When a 2D sheet of GeS₂ (germanium disulphide) (biaxially strained in plane by -0.8%) is calculated with DFT-PBE, the valence band maximum below the vacuum level is 5.62 eV.

We ran DFT (LDA) on a 2D sheet of Hf1 S1 Se5 Sn2 (biaxially strained in plane by -1.5%) and found that its valence band maximum below the vacuum level is 5.83 eV.

When a 2D sheet of Ga1 In5 Se6 is calculated with HSE06@PBE (remark: doubtful), the valence band maximum below the vacuum level is 6.40 eV.

When a 2D sheet of In1 Sc1 Se3 is calculated with DFT-PBEsol (remark: doubtful), the valence band maximum below the vacuum level is 5.92 eV.

We ran MS2 on a 2D sheet of Pt1 S1 Se1 (biaxially strained in plane by +0.8%) (remark: doubtful) and found that its valence band maximum below the vacuum level is 5.84 eV.

We ran DFT-PBEsol on a 2D sheet of Hf1 Pt1 Se2 Te2 (remark: doubtful) and found that its valence band maximum below the vacuum level is 4.71 eV.

We ran DFT-r2SCAN on a 2D sheet of WTe₂ (tungsten(IV) telluride) and found that its valence band maximum below the vacuum level is 4.87 eV.

We ran r²SCAN+rVV10 on a 2D sheet of Bi1 Ge1 Sb1 Te4 (remark: doubtful) and found that its valence band maximum below the vacuum level is 4.87 eV.

We ran DFT-PBE on a 2D sheet of F8 Pb1 Sn1 and found that its valence band maximum below the vacuum level is 10.34 eV.

We ran PBE+D3(BJ) on a 2D sheet of As1 S1 Sb1 Te2 (biaxially strained in plane by -1.5%) (remark: doubtful) and found that its valence band maximum below the vacuum level is 5.86 eV.

When a 2D sheet of Hf1 S1 Se1 is calculated with DFT-r2SCAN (remark: doubtful), the valence band maximum below the vacuum level is 6.20 eV.

We ran DFT-r2SCAN on a sheet of Ge4SeS7 (remark: doubtful) and found that its valence band maximum below the vacuum level is 6.39 eV.

When a sheet of CdI2 (+0.8% biaxial strain in its plane) is calculated with PBE+D3, the valence band maximum below the vacuum level is 6.37 eV.

We ran DFT-PBE on a 2D sheet of MoCl₃ (molybdenum(III) chloride) (biaxially strained in plane by +2.4%) (remark: doubtful) and found that its valence band maximum below the vacuum level is 5.18 eV.

We ran r²SCAN+rVV10 on a 2D sheet of Mo1 S2 Se6 W3 (biaxially strained in plane by +2%) (remark: doubtful) and found that its valence band maximum below the vacuum level is 5.72 eV.

We ran DFT-PBEsol on a sheet of CdZnCl4 and found that its valence band maximum below the vacuum level is 7.75 eV.

When a sheet of ZrPtS4 (+2% uniaxial strain in its plane, at right angles to a shortest lattice vector) is calculated with DFT (LDA), the valence band maximum below the vacuum level is 6.19 eV.

When a 2D sheet of ZnO (zinc monoxide) (biaxially strained in plane by +0.75%) is calculated with PBE+D4+U, the valence band maximum below the vacuum level is 4.60 eV.

We ran DFT (LDA) on a 2D sheet of As5 Bi1 Se2 Te7 (at the lattice parameters of BiSb₅Se₂Te₇) and found that its valence band maximum below the vacuum level is 5.50 eV.

When a sheet of In3Ga3S2Se4 is calculated with PBE+D4 (remark: doubtful), the valence band maximum below the vacuum level is 6.01 eV.

When a 2D sheet of CdSe (cadmium(II) selenide) is calculated with r²SCAN+rVV10, the valence band maximum below the vacuum level is 5.29 eV.

We ran DFT-r2SCAN on a 2D sheet of Hf1 S2 Se2 Ti1 (+1.6% uniaxial strain along the shortest lattice vector) and found that its valence band maximum below the vacuum level is 5.85 eV.

When a sheet of Ge2PtS3Se3 is calculated with DFT-r2SCAN (remark: doubtful), the valence band maximum below the vacuum level is 5.80 eV.

When a 2D sheet of Bi1 S3 Sb3 Te3 is calculated with DFT-PBE (remark: doubtful), the valence band maximum below the vacuum level is 4.99 eV.